Simulation summary

reconstructed clean monoclinic HfO2(001) in which each replaced O then gave way to 2 Cl, at 2.8 per nm², recoil ejection of HfCl from the surface, 25.31 eV recoil along the outward surface normal applied to HfCl as a unit, bridging ligands included, 5 Hf-O, 1 Hf-Cl and 1 Cl-Hf surface bonds, Hf 3.62 Å beneath the topmost atom, 1.06 nm² supercell, T = 0 K, single MD trajectory, fragment taken as the kicked atoms with any ligands carried along, less any that detached; r2SCAN molecular dynamics; restoring (binding) force on the ejecting fragment at 97.28 fs 2.95 eV/Å; restoring (binding) force on the ejecting fragment at 116.19 fs 2.15 eV/Å; restoring (binding) force on the ejecting fragment at 136.16 fs 1.63 eV/Å; restoring (binding) force on the ejecting fragment at 160.57 fs 3.34 eV/Å; restoring (binding) force on the ejecting fragment at 185.43 fs 4.53 eV/Å; restoring (binding) force on the ejecting fragment at 217.41 fs -3.25 eV/Å